First-principles data

According to r2SCAN+rVV10, the reaction C2H5S* + H2 → EtSH + H* at a full inhibitor layer of ethanethiol (bound by EtSH → C2H5S* + ½ H2; 5.0 per nm²) on clean (100)-oriented TiN surface (1.78 nm² supercell) (remark: this method missed its lab check on layers' densities and losses; from a constrained structure, not a true saddle) has a transition-state energy relative to the adsorbed state of 0.85 eV and a ΔE‡ relative to the separated reactants of 0.75 eV. According to rev-vdW-DF2//r2SCAN+rVV10, the reaction Hf(NMe2)4 → HfC8H24N4(H)* (in which the surface's O-H bond parts, with what it took from the surface in brackets; Hf(NMe2)4 = tetrakis(dimethylamido)hafnium) on aminated m-HfO2(001) with 3.8 bridging NH2/nm² and 3.8 bridging OH/nm² (1.06 nm² supercell) (remark: r2SCAN+rVV10 missed its lab check on barriers; crowded by its periodic images; the slab has a lower form) has a transition-state energy relative to the adsorbed state of 0.23 eV and a ΔE‡ relative to the separated reactants of -0.73 eV. At the HSE06-D3(BJ)//r2SCAN+rVV10 level, the reaction Si-H* + Ru(dmbd)(CO)3 → Si-Ru(CO)3(dmbd·H)* (Ru(dmbd)(CO)3 = tricarbonyl(2,3-dimethylbutadiene)ruthenium) on β-phase Si3N4 (0001) facet with areal densities [Si-H] = 6.0 nm⁻² and [NH] = 6.0 nm⁻² (1.50 nm² supercell) (remark: r2SCAN+rVV10 missed its lab check on barriers) shows a transition-state energy relative to the adsorbed state of 1.86 eV and a ΔE‡ relative to the separated reactants of 1.13 eV. According to r2SCAN+rVV10, the reaction Ru(cymene)(chd·H)* + H2 → RuH(cymene)* + chd·H2 on amorphous SiO2 surface with 4.1 OH per nm², after Ru(cymene)(chd) adsorption via H transfer from O-H* to chd, giving O-Ru(cymene)(chd·H)* (1.45 nm² supercell) (remark: not checked against measurements; a higher saddle may lie on the way; a lower path may exist; a structure isn't fully relaxed; one patch of a glass that a learned potential made; the precursor's own reaction is doubtful; the slab has a lower form) has a transition-state energy relative to the adsorbed state of 1.41 eV and a ΔE‡ relative to the separated reactants of 1.28 eV.